Computed values

formula, space group, case, method, remark, result
(-111) face of bare monoclinic ZrO2, -, "ordered monolayer of the thiol C11H24OS (R-SH → RS* + H*, R = 11-hydroxyundecyl, H* on a surface anion), Γ = 2.25 molecules nm⁻², 1/cell", rev-vdW-DF2, this kind of calculation missed its lab check; such changes were mostly too negative, "vacuum level shift ΔE_vac on coating, excluding band bending -1.26 eV"
hydroxyl-covered wurtzite-type ZnO(0001) with 5.6 bridged OH groups per nm², -, "band of the antisymmetric Si-C stretch of CH3 bonded to Si (mixed with the rock of CH3 bonded to Si; 2 modes per cell) at the reacting site after the step O-H* + SiMe3(NMe2) → O-SiMe3* + HNMe2, lateral cell size 1.1 nm²", DFT (PBEsol), "not checked against measurements; the slab has an unscreened polarization field; the product may have lower forms; rough, from few k-points", "integrated IR absorption intensity per cell, summed over both in-plane polarisations 10 km/mol"
Nb, Im-3m, "cleavage on the (211) plane, cut between atomic planes 1.35 Å apart", r2SCAN meta-GGA, r2SCAN probably overstates the clean faces' magnetism, rigid-body separation energy E_sep at a crack opening of 0.15 Å 0.077 J/m^2; rigid-body separation energy E_sep at a crack opening of 0.3 Å 0.292 J/m^2; rigid-body separation energy E_sep at a crack opening of 0.45 Å 0.607 J/m^2; rigid-body separation energy E_sep at a crack opening of 0.6 Å 0.986 J/m^2; rigid-body separation energy E_sep at a crack opening of 0.8 Å 1.534 J/m^2; rigid-body separation energy E_sep at a crack opening of 1.05 Å 2.210 J/m^2
bare Mo(110), -, "band of the antisymmetric Mo-O stretch of O bonded to three Mo (the higher in wavenumber of 2 such; one mode per cell) at the reacting site after the step OMe* → O* + CH3* (earlier: OMe is adsorbed alone), 1.1 nm² cell", rev-vdW-DF2, not checked against measurements; the product may have lower forms, per-cell infrared absorption intensity for light polarized normal to the surface 0.0 km/mol
reaction HfCpCl3* → HfCpCl2* + Cl* on Si-terminated HfSi(210) (axes b < c < a), -, -, optB88-vdW//rev-vdW-DF2, the same calculation in rev-vdW-DF2 missed its lab check, energy barrier for the surface reaction from the adsorbed initial state 0.41 eV; ETS − E(gas-phase reactant) -1.99 eV
hydroxylated (001) face of monoclinic-phase HfO2 with bridge-bonded OH at an areal density of 7.6 nm⁻², -, "band of the bend of OH bonded to two Hf (the 2nd highest in wavenumber of 4 such; one mode per cell) at the reacting site after the step O-H* + MoO2Cl2 → O-MoO2Cl* + HCl, lateral cell size 1.1 nm²", DFT (PBEsol), such values missed their lab check in r2SCAN+rVV10; the product may have lower forms, harmonic vibrational wavenumber ν̃ 1166 cm-1
adatom-bearing Co(0001), -, "reaction Co* + Hhfac(g) → Co(hfac)* + 0.5 H2(g) at the added Co atom (originally bonded to 3 Co), lateral cell area of 1.31 nm²", RPBE//r2SCAN+rVV10, not checked against measurements; a state may be metastable, reaction energy of the ligand's uptake 0.75 eV
a-InGaZnO (In:Ga:Zn = 1:1:2), -, "O atom (bonded to 1 In and 2 Zn at 1.87 to 2.09 Å), undefected host, quenched structure no. 8", r2SCAN with semicore states, such values missed their lab check; a learned potential made the glass, ¹⁷O quadrupole coupling C_Q (eQV_zz/h) 4.97 MHz
gas-phase silylation transition structure for Ti(N(CH3)2)4 + SiH2Cl2 → Ti(N(CH3)2)3(SiHCl2) + HN(CH3)2, -, "singlet PES, step 1/2", ωB97X-D3(BJ), -, separation of the hydrogen and nitrogen atoms between which the reaction forms a bond 1.33 Å; bond order (Mayer) of the H–N bond formed on going from reactants to products 0.30
titanium, P63/mmc, "isolated 1.39 nm thick (0001) slab, 6-atomic-layer film with current flowing along [1-100] at 300 K", RPBE on rescaled r2SCAN geometries, not checked against measurements; functionals differ widely on its moments, width-normalised ballistic conductance for a chemical potential shift of -0.2 eV 10.6 G₀/nm; width-normalised ballistic conductance for a chemical potential shift of -0.1 eV 9.93 G₀/nm; width-normalised ballistic conductance for a chemical potential shift of +0.1 eV 13.7 G₀/nm; width-normalised ballistic conductance for a chemical potential shift of +0.2 eV 17.7 G₀/nm
the gas-phase protolysis Al(CH3CH(CH3)O)(CH3)2 + PH3 → Al(CH3CH(CH3)O)(CH3)(PH2) + CH4, -, -, ωB97M-V//ωB97X-D3(BJ), -, κ_Eck at 100 °C for the highest-lying TS 3.8; κ_Eck at 200 °C for the highest-lying TS 2.1; κ_Eck at 300 °C for the highest-lying TS 1.6; κ_Eck at 400 °C for the highest-lying TS 1.4
rhombohedral perovskite lanthanum aluminium oxide, -, point defect Cl_i, r2SCAN with HSE06 band edges, a lower state may be missing; a further charge may be stable; the guest may have taken a host atom's site, lowest charge state that is stable -1 e
w-aluminium nitride, -, "point defect Gd_Al, charge-neutral", HSE06 (partly with r2SCAN force constants) + T-matrix, not checked against measurements, lowest phonon resonance frequency (sharp or broad resonance) in the scattering phase shifts 2.9 THz
a-InGaZnO (In:Ga:Zn = 2:1:3), -, "O atom (bonded to 2 In and 1 Ga; 2.94 Å from the defect) at an O vacancy (charge +2; the missing O was bonded to 1 In and 3 Zn; nearest metals Zn at 1.9 Å, Zn at 2.1 Å, In at 2.5 Å, Zn at 2.6 Å and Zn at 3.1 Å)", r2SCAN meta-GGA, such values missed their lab check; a learned potential made the glass, ¹⁷O quadrupole coupling C_Q (eQV_zz/h) 5.41 MHz; EFG tensor asymmetry 0.48
surface step SiBr3N(CH3)2* → N(CH3)2* + SiBr3* on molybdenum/silicon-terminated tetragonal MoSi2(110), -, -, rev-vdW-DF2, "this method missed its lab check; an adsorbate has partly split; only an estimate, as no saddle converged", energy barrier for the surface reaction from the adsorbed initial state 1.00 eV
reactant complex (RC) of the protolysis Ti(OH)2Br2(g) + H2O(g) → Ti(OH)3Br(g) + HBr(g), -, spin singlet, PW6B95-D3(BJ)//ωB97X-D3(BJ), not checked against measurements, ΔH(298 K) relative to separated reactants -38.4 kJ mol⁻¹
As dangling bond (backed by two Ga and one Al) with S in place of the As near the interface of Al2O3 on As-terminated GaAs(001), -, "1.0 Å from interface 2 on the GaAs side, bottom As-terminated GaAs(001) surface in contact with Al2O3", HISS, one site in one model; the carrier is trapped on other atoms nearby; the same calculation in HSE06 missed its lab check, energy of the +2/+1 transition level relative to the valence-band edge of GaAs 0.11 eV
ordered AlSb0.5As0.5, P-4m2, "point defect P_Sb, ordered structure, atoms exchanged with the bulk elements", r2SCAN+rVV10 with HSE06 band edges, not checked against measurements, defect formation energy at mid-gap -0.91 eV; thermodynamically stable charge state at EF = E_VBM + Eg/2 0.00 e
W monomer on Ru(0001) with a quarter of the first-layer atoms replaced by Ti, -, -, r2SCAN+rVV10, the added element's arrangement is assumed, "distance to the closest Ru atom at the transition state for the easiest surface hop 2.22 Å; saddle-point height over the outermost atom of the clean surface, lowest-energy hopping path 1.63 Å; Bader charge at the saddle point of the lowest-barrier hop 0.15 e; abs(ms) of the adatom from Hirshfeld partitioning, saddle point of the lowest-barrier hop 0.00 Bohr magnetons"
gaseous CdBr2, -, name: cadmium dibromide, G0W0@ωB97X-D3(BJ)//ωB97X-D3(BJ), -, "EB of occupied level 1 (numbered from the HOMO, degenerate levels grouped) 10.7 eV"
monoclinic diarsenic triselenide, -, point defect Ag_i, r2SCAN+rVV10, -, "Q_Bader(Ag), q = +1 0.39 e; Q_Bader(Ag), q = -1 0.24 e"
SiH2(NEt2)2 adsorbed on bare bixbyite In2O3(111), -, molecularly adsorbed at 0.56 per nm², r2SCAN+rVV10, "not checked against measurements; at best metastable, as a reacted form is lower in r2SCAN+rVV10", adsorption energy E_ads (negative = exothermic) -2.18 eV
(001)-oriented monoclinic HfO2 on amorphous SiO2, -, Si atom (bonded to 3 O at 1.62 to 1.64 Å and 1 Si at 2.42 Å; 1.4 Å from the defect's centre; 6.1 Å into the amorphous SiO2 from the interface) at an O vacancy (charge 0; 6.2 Å into the amorphous SiO2 from the interface) in a stack, r2SCAN ΔSCF on HSE06 geometries, atoms' shifts narrowly missed their lab check; one small model of the interface; the frozen core made Si's shifts 12% too large in test molecules, Si 2p core-level shift with respect to the mean binding energy in the interior of a-SiO2 without the defect -0.85 eV
Ta2N, P-3m1, "free-standing 0.46 nm diameter [0001] nanowire, 6 atoms per repeat, as Ta4N2", PBEsol on rescaled r2SCAN geometries, -, "electronic density of states at the Fermi energy, N(EF) 0.732 states/(eV atom)"
ligand-exchange pathway from WOF4 + Al(CH3)2Cl to WOClF3 + Al(CH3)2F in the gas phase, -, -, collision-limit rate theory on PW6B95-D3(BJ)//ωB97X-D3(BJ), "not checked against measurements; no saddle was found, and the real rate may be far lower; a second search found a slower path, over a saddle", upper bound on log10 k_HPL at 100 °C (k in cm³/molecule/s) -9.6; upper bound on log10 k_HPL at 200 °C (k in cm³/molecule/s) -9.6; upper bound on log10 k_HPL at 300 °C (k in cm³/molecule/s) -9.5; upper bound on log10 k_HPL at 400 °C (k in cm³/molecule/s) -9.5
product-side complex on the gas-phase ligand-exchange pathway from GeCl4 + In(CH3)3 to GeCl3CH3 + In(CH3)2Cl, -, spin singlet, ωB97X-D3(BJ), -, separation of the indium and chlorine atoms between which the reaction forms a bond 2.40 Å; bond order (Mayer) of the In–Cl bond formed on going from reactants to products 0.80
beta-trisilicon tetranitride, -, "Ti_Si-V_N complex, N site surrounded by 3 Si atoms averaging 1.73 Å away, m_tot(q = -1) = 0 μB, m_tot(q = -2) = 1 μB, q = -2 not in its ground-state configuration", HSE06 hybrid DFT, -, (-1/-2) charge transition level above the VBM 4.17 eV; (-1/-2) charge transition level below the CBM 1.60 eV
argutite (germanium(IV) oxide), -, "point defect Cu_Ge, charge 0, spin 3/2, about Cs symmetry, nucleus: O with 3 Ge at 1.87 to 1.93 Å, 4.44 Å from the atom with the most spin, mean of 2 alike", HSE06 hybrid DFT, -, Fermi contact hyperfine coupling a_iso of ¹⁷O -1.00 MHz; A_dip(¹⁷O) (A∥ = A_iso + 2A_dip) -1.78 MHz; electric quadrupole interaction constant eQV_zz/h of O-17 7.62 MHz; asymmetry parameter of the electric-field-gradient (EFG) tensor 0.06; N↑ − N↓ in the atom's Voronoi cell 0.025 electrons; s-orbital spin population in the atom's PAW sphere 0.001 electrons
reaction Zr(CH3O)(MeCp)2(CH3)* → Zr(CH3O)(MeCp)2* + CH3* on Si-terminated ZrSi2(021) (axes c < a < b), -, -, r2SCAN+rVV10//rev-vdW-DF2, "the same calculation in rev-vdW-DF2 missed its lab check; only an estimate, as no saddle converged", energy barrier for the surface reaction from the adsorbed initial state 0.37 eV; ETS − E(gas-phase reactant) -1.25 eV
Ti5Si3, P63/mcm, "Mn5Si3-type structure, in tension along [0001], other stresses relaxed", r2SCAN meta-GGA, "run without spin, though a magnetic state lies lower at the highest stress", deformation energy ΔE at 1% strain in tension 1.3 meV atom⁻¹; deformation energy ΔE at 2.5% strain in tension 7.7 meV atom⁻¹; deformation energy ΔE at 5% strain in tension 29.1 meV atom⁻¹; deformation energy ΔE at 7.5% strain in tension 61.7 meV atom⁻¹
titanium disilicide, Cmcm, point defect Ir_Ti, PBEsol on r2SCAN geometries, not checked against measurements, dissolution energy of Ir with elemental bulk Ir and Ti as reference states 2.54 eV
the aqueous cleavage of the Si-O bond of SiH(GeH3)2-OH (a cluster model of SiGe) by water (helped by H3PO4), -, "3 further explicit waters, etchant at 1 mol/L, associative path", B3LYP-D4/C-PCM, this method missed its lab check, Gibbs energy change at 25 °C on going from the structure at the foot of the ωB97M-V barrier to the one at its top 63.9 kJ mol⁻¹